## SrPt2InSn (P4/nmm, #129)
r2SCAN meta-GGA results
reflectance at a wavelength of 450 nm: 45 %
reflectance at a wavelength of 550 nm: 61 %
reflectance at a wavelength of 633 nm: 58 %
reflectance at a wavelength of 650 nm: 61 %

## Ba7Ca (Fm-3m)
r2SCAN meta-GGA results
electric field gradient (EFG) V_zz at calcium nuclei: 0.13 ×10²¹ V/m²
Ca-site field-gradient asymmetry parameter: 0.00
magnitude of the Ca quadrupole coupling constant: 0.124 MHz
maximum calcium nuclear quadrupole resonance (NQR) frequency: 0.026 MHz

## LiAg2NbSe4 (P-42m, #111)
r2SCAN+rVV10 results
in-plane (ab) electron effective mass: 1.9 m_0
electron effective mass along c: 0.77 m_0

## Ti2RuPdSb2 (I-42d, #122), 99Ru Mössbauer spectrum
r2SCAN meta-GGA results
Ru Mössbauer isomer shift with respect to ruthenium metal: -0.24 mm/s
electric quadrupole interaction parameter eQV_zz for ruthenium: 0.06 mm/s
electric field gradient (EFG) V_zz at ruthenium nuclei: 0.73 ×10²¹ V/m²
Ru-site field-gradient asymmetry parameter: 0.00

## Fe2InI6Cl2 (P1, #1)
r2SCAN+U+rVV10 results
volume per atom: 38.9 Å³ per atom

## Sc4Pt2In (P63/mmc, #194)
r2SCAN meta-GGA results
spectral width of the hyperbolic regime: 0.00 eV
interband ε_2 averaged over 800–2500 nm: 44

## LiNiAcF6 (P312, #149)
r2SCAN+U results
formation enthalpy: -3.44 eV/atom

## KTlIn2I4 (P2/m, #10)
r2SCAN+rVV10 results
electron DOS effective mass: 0.48 m_0
electron effective density of states (Nc) at room temperature: 8.3e+18 cm^-3
energy separation between the two lowest conduction bands: 0.17 eV
effective hole mass: 0.34 m_0
hole density-of-states effective mass: 0.50 m_0
hole effective density of states (Nv) at room temperature: 8.8e+18 cm^-3

## YMoO4 (C2/c, #15)
r2SCAN+U results
shear modulus: 75.3 GPa
E: 196 GPa
Poisson's ratio ν: 0.30
crystal density: 5.65 g cm⁻³
bulk modulus (K): 160 GPa
A^U: 0.16

## TlIn2GaSe4 (I222, #23)
r2SCAN+rVV10 results
electric field gradient (EFG) V_zz at selenium nuclei: -17.0 ×10²¹ V/m²
Se-site field-gradient asymmetry parameter: 0.61

## SrPd3CuB (P6/mmm, #191)
r2SCAN meta-GGA results
mean Bader effective charge Q_B of Sr: 1.39 e
mean Bader effective charge Q_B of Pd: -0.47 e
mean Bader effective charge Q_B of Cu: -0.08 e
mean Bader effective charge Q_B of B: 0.08 e

## Na2SrMnI6 (R3, #146)
r2SCAN+U+rVV10 results
volume per atom: 37.5 Å³ per atom